Calculations on LaHfPd6 in Fm-3m, #225 (spin-orbit: if heavy) with Ziman's formula (on r²SCAN's electron-phonon coupling, with PBEsol's spin-orbit correction) yield a rise of the phonon-limited resistivity with temperature at 300 K in r2SCAN, with any correction for spin-orbit coupling of 0.350 % per K.